pristine (101) facet of anatase TiO$_{2}$, surface Ti atom (bonded to 5 O, and to C of the adsorbate; 0.8 Å below the adsorbate-free surface's top heavy atom) beside intact adsorbed CO, adsorbed at an areal density of 0.86/nm² by HSE06 ΔSCF on r²SCAN+rVV10 geometries (remark: less sure for a transition metal in a compound) -> core-level Ti 2p3/2 binding-energy shift (relative to the substrate's own line) -0.07 eV
pristine TiN (100) facet, surface Ti atom (bonded to 5 N, and to C of the adsorbate; 0.1 Å below the adsorbate-free surface's top heavy atom) beside the adsorbed product of the step CCTBA → CO* + C11H10Co2O5* (CCTBA dissociates at its Co-C bond), adsorbed at an areal density of 0.86/nm² by r²SCAN ΔSCF on r²SCAN+rVV10 geometries (remark: its lab check passed, but had no case like this; the product may have lower forms) -> core-level Ti 2p3/2 binding-energy shift (relative to the substrate's own line) -0.09 eV, initial-state part of the Ti 2p3/2 shift (relative to the substrate's own line) -0.11 eV, final-state (screening) part of the Ti 2p3/2 shift (relative to the substrate's own line) 0.02 eV
bare C54-TiSi2(001), surface Ti atom (bonded to 8 Si, and to F of the adsorbate; 0.2 Å above the adsorbate-free surface's top heavy atom; one of 2 alike) beside reacted SF4 (split into S (on Si and Ti), 3 × F (on Ti) and F (on Si and Ti)), coverage 0.64 per nm² by r²SCAN ΔSCF on r²SCAN+rVV10 geometries (remark: its lab check passed, but had no case like this; the thin slab distorts; the surface is metastable, as it has a lower form; other products may be lower) -> core-level Ti 2p3/2 binding-energy shift (relative to the substrate's own line) 1.13 eV, initial-state part of the Ti 2p3/2 shift (relative to the substrate's own line) 1.26 eV, final-state (screening) part of the Ti 2p3/2 shift (relative to the substrate's own line) -0.13 eV